Computed values

Compound, Symmetry, Case, Theory, Remark, Highest optical phonon frequency at Γ [cm-1]
Rb3BAs2, No. 15, under an applied pressure of 3 GPa, HSE06, without LO-TO splitting, 1031